Calculated properties

## NbMoS4, sheet, +1% biaxial strain in its plane
DFT (PBEsol) results
vacuum work function: 6.07 eV

## GeSbGaTe₄, 2D slab
DFT (PBEsol) results
remark: doubtful
vacuum work function: 4.57 eV

## SnSeTe, 2D slab
rev-vdW-DF2 results
vacuum work function: 5.59 eV

## TaSSe, sheet
r2SCAN+rVV10 results
remark: doubtful
vacuum work function: 5.88 eV